formula & space group & theory & remark & highest phonon wavenumber at q = 0 (without LO–TO splitting) [cm-1] \\
\hline
Mg2 Pb2 S3 Se1 & R-3m & r²SCAN & without LO-TO splitting & 328 \\